HSE06+D3(BJ) run on monoclinic InSe (space group C2/m) (remark: doubtful: it includes the strain energy of another functional's geometry) finished: relative total energy (R3m phase taken as zero) = -2.99 meV/atom